PET-OMat-S (machine-learned potential) run on C54 TiSi2 (001), 10.7 Å slab finished: E_surf = 1.71 J/m2
PBEsol run on scandium indium yttrium nitride Sc2InY2N5 (space group #71), (010) face, 7.0 Å slab finished: E_surf = 1.12 J/m2
RPBE run on GaAlNP (space group P3m1), (11-20) surface, 3.5 Å film (remark: doubtful: it includes the strain energy of another functional's geometry) finished: E_surf = 0.18 J/m2
PBE run on L10 CuAu (110) (space group #123), 6.1 Å slab finished: E_surf = 1.10 J/m2
revTPSS run on MgSnP2 (space group I-42d), (110) surface, 8.4 Å film (remark: doubtful: it includes the strain energy of another functional's geometry) finished: E_surf = 0.69 J/m2
PBE run on Cd2SeTe (space group R3m), (11-20) surface, 4.5 Å film (remark: doubtful: it includes the strain energy of another functional's geometry) finished: E_surf = 0.16 J/m2
PET-OMAD-S (machine-learned potential) run on In4Te3 (space group R-3m), (10-11) surface, 11.1 Å film finished: E_surf = 0.35 J/m2
PBEsol run on SnSi3C4 (11-20) (space group #156), 8.0 Å slab finished: E_surf = 2.21 J/m2
MACE-MPA-0 (machine-learned potential) run on full-Heusler Co2MnSi (110), 3.9 Å slab finished: E_surf = 1.82 J/m2
PBEsol run on intermetallic SrHg (110) (space group #221), 14.2 Å slab (remark: doubtful: it includes the strain energy of another functional's geometry) finished: E_surf = 0.57 J/m2
r²SCAN run on MoTaCN (11-20) (space group #187), 5.8 Å slab finished: E_surf = 2.61 J/m2
PET-MAD-S 1.6+D3(BJ) (machine-learned potential) run on rubidium lanthanum fluoride RbLaF4 (space group #166), (11-20) face, 6.2 Å slab finished: E_surf = 0.61 J/m2